LAK on r²SCAN geometries run on a-InZnO (In:Zn = 1:1), nearest metal to an H on metal at interstitial H (charge -1) (remark: such values missed their lab check, which had only other elements; a learned potential made the glass; some sites aren't minima in HSE06; some sites include a lasting rearrangement of the glass; most sites probably have a lower form) finished: mean magnitude of the ¹¹⁵In quadrupolar coupling constant C_Q over 11 sites where that atom is In = 251 MHz, magnitude of the ¹¹⁵In NQCC C_Q, lowest of 11 In-occupied sites = 147 MHz, maximum magnitude of the ¹¹⁵In quadrupolar coupling constant C_Q over 11 In sites = 413 MHz, site-to-site variation in the absolute ¹¹⁵In quadrupole coupling constant C_Q (1σ, 11 indium sites) = 85 MHz, mean abs(C_Q) of ¹¹⁵In over 5 sites coordinated by 4 O and 1 H = 243 MHz, mean abs(C_Q) of ¹¹⁵In over 5 sites coordinated by 5 O and 1 H = 279 MHz